film of body-centered cubic K(110) on cubic Si(110) | r2SCAN+rVV10 (remark: this method failed a lab check: work of separation) | work of separation: 1.14 J/m²
film of hexagonal SrTa$_4$O$_{11}$(10$\bar{1}$2) on cubic GeTe(110) | r2SCAN+rVV10 | work of separation: 1.10 J/m² | shortest distance across: 1.87 Å | interface dipole: -0.825 eV
film of bct In(001) on hexagonal ZrNi$_3$(10$\bar{1}$1), lattice match 4 | r2SCAN+rVV10 | work of separation: 3.31 J/m² | shortest distance across: 2.49 Å | contact potential: -0.574 eV
film of cubic NbO(100) on body-centered cubic W(100) | r2SCAN+rVV10 | work of separation: 4.90 J/m² | shortest distance across: 2.23 Å | contact potential: -0.956 eV